* HfNbCSb (P63mc): r²SCAN DOS within ~0.2 eV of EF 0.267 states/eV per atom
* Hf2PdPt3 (P4mm), on the lattice of Hf2PdAu3: MS-B86bl DOS within ~0.2 eV of EF 0.578 states/eV per atom
* Zr2Te (P-3m1): GGA-PBEsol DOS within ~0.2 eV of EF 0.470 states/eV per atom, mean carrier speed at the Fermi energy 2.131 10⁵ m/s
* Al2Ga2P2NSb (Pmm2): GGA-PBEsol DOS within ~0.2 eV of EF 0.114 states/eV per atom